Simulation summary

We ran DFT (r2SCAN) on Ba2In2Zn [No. 12] and found that its nearest-neighbour Zn–In distance is 2.83 Å, its nearest-neighbour Ba–Zn distance is 3.49 Å and its nearest-neighbour Ba–In distance is 3.51 Å. When B5CoLaO10 [No. 14] is calculated with r²SCAN+U, the nearest-neighbour B–O distance is 1.34 Å, the nearest-neighbour Co–O distance is 2.08 Å and the nearest-neighbour La–O distance is 2.38 Å. When Cu5La2Ni12 [No. 166] is calculated with DFT (r2SCAN), the minimum Cu–Cu interatomic distance is 2.35 Å, the nearest-neighbour Ni–Cu distance is 2.38 Å and the nearest-neighbour La–Ni distance is 3.00 Å. We ran DFT (r2SCAN) on BaIn4La3 [No. 51] and found that its nearest-neighbour La–In distance is 3.35 Å and its nearest-neighbour Ba–In distance is 3.60 Å.